{"compound": "CuCl", "space_group": "P42/ncm", "method": "DFT-r2SCAN", "ΔEf [eV atom⁻¹]": -0.6, "experiment": "CuCl (F-43m): formation enthalpy = -32.87 kcal/mol, or -0.7127 eV/atom"}
{"compound": "In2Sn17", "space_group": "P1", "method": "DFT-r2SCAN", "ΔEf [eV atom⁻¹]": 0.1}
{"compound": "TaOCl3", "space_group": "Immm", "method": "r2SCAN+rVV10", "ΔEf [eV atom⁻¹]": -2.1, "experiment": "TaOCl3 (phase not stated): formation enthalpy = -213.3 kcal/mol (298 K)"}
{"compound": "LiZnSiPN4", "space_group": "Pc, monoclinic", "method": "r2SCAN+rVV10", "ΔEf [eV atom⁻¹]": -1.0}
{"compound": "LiGaTeS", "space_group": "I212121", "method": "DFT-r2SCAN", "ΔEf [eV atom⁻¹]": -0.9}
{"compound": "Ga2Sb2Te5", "space_group": "R3m, rhombohedral", "method": "r2SCAN+rVV10", "ΔEf [eV atom⁻¹]": -0.2}
{"compound": "Li2MgTiO4", "space_group": "C2, monoclinic", "method": "DFT-r2SCAN", "ΔEf [eV atom⁻¹]": -2.9}
{"compound": "Zr2PI2", "space_group": "P-3m1, trigonal", "method": "r2SCAN+rVV10", "ΔEf [eV atom⁻¹]": -1.3}
{"compound": "TaIrGe", "space_group": "F-43m", "method": "DFT-r2SCAN", "ΔEf [eV atom⁻¹]": -0.7}
{"compound": "Zr7Ga", "space_group": "C2/c, monoclinic", "method": "DFT-r2SCAN", "ΔEf [eV atom⁻¹]": -0.1}
{"compound": "ZrHCl", "space_group": "R-3m", "method": "DFT-r2SCAN", "ΔEf [eV atom⁻¹]": -1.2}
{"compound": "Rb2TlBiF6", "space_group": "I4/m, tetragonal", "method": "DFT-r2SCAN", "ΔEf [eV atom⁻¹]": -2.6}
{"compound": "Ge6HBr5", "space_group": "P3m1, trigonal", "method": "vdW-DF-cx", "ΔEf [eV atom⁻¹]": -0.3}
{"compound": "LiDyPdBi", "space_group": "F-43m", "method": "DFT-r2SCAN", "ΔEf [eV atom⁻¹]": -0.6}
{"compound": "ThGa", "space_group": "Cmcm, orthorhombic", "method": "DFT-r2SCAN", "ΔEf [eV atom⁻¹]": -0.6}
{"compound": "Li2MgSn3", "space_group": "P-3m1, trigonal", "method": "DFT-r2SCAN", "ΔEf [eV atom⁻¹]": -0.2}
{"compound": "Cs2ZnF4", "space_group": "I4/mmm, tetragonal", "method": "r2SCAN+rVV10", "ΔEf [eV atom⁻¹]": -2.9}
{"compound": "LaRhGe", "space_group": "I41md", "method": "DFT-r2SCAN", "ΔEf [eV atom⁻¹]": -1.0}
{"compound": "SrCu2Si2", "space_group": "I4/mmm, tetragonal", "method": "r2SCAN+rVV10", "ΔEf [eV atom⁻¹]": -0.4}
{"compound": "BaSn2SeI4", "space_group": "I4/mcm, tetragonal", "method": "r2SCAN+rVV10", "ΔEf [eV atom⁻¹]": -1.0}
{"compound": "KRh2As2", "space_group": "I4/mmm, tetragonal", "method": "r2SCAN+rVV10", "ΔEf [eV atom⁻¹]": -0.7}
{"compound": "Cs3Au3P2", "space_group": "R-3m, rhombohedral", "method": "r2SCAN+rVV10", "ΔEf [eV atom⁻¹]": -0.6}
{"compound": "ScInPb2", "space_group": "P4/mmm, tetragonal", "method": "DFT-r2SCAN", "ΔEf [eV atom⁻¹]": -0.2}
{"compound": "ScMo2B6", "space_group": "R-3m, rhombohedral", "method": "DFT-PBEsol", "ΔEf [eV atom⁻¹]": -0.6}
{"compound": "AgBiS2", "space_group": "R-3m, rhombohedral", "method": "DFT (LDA)", "ΔEf [eV atom⁻¹]": -0.3, "experiment": "AgBiS2 (phase not stated): formation enthalpy = -118.6 kJ/mol (298 K, EMF)"}
{"compound": "TaNbCCl2", "space_group": "R3m, rhombohedral", "method": "r2SCAN+rVV10", "ΔEf [eV atom⁻¹]": -1.1}
{"compound": "BiMg2InO6", "space_group": "R3, rhombohedral", "method": "DFT-HSE06", "ΔEf [eV atom⁻¹]": -1.8}
{"compound": "FeRh2S4", "space_group": "Fd-3m, cubic", "method": "DFT-r2SCAN", "ΔEf [eV atom⁻¹]": -0.6}
{"compound": "ScMgAsSe", "space_group": "P4/mmm, tetragonal", "method": "HSE06+D3", "ΔEf [eV atom⁻¹]": -1.5}
{"compound": "BaB2C5", "space_group": "C2", "method": "DFT-r2SCAN", "ΔEf [eV atom⁻¹]": -0.2}
{"compound": "K3SbS4", "space_group": "I-43m", "method": "DFT-r2SCAN", "ΔEf [eV atom⁻¹]": -1.1}
{"compound": "LiPt6Sb", "space_group": "Fm-3m, cubic", "method": "DFT-r2SCAN", "ΔEf [eV atom⁻¹]": -0.3}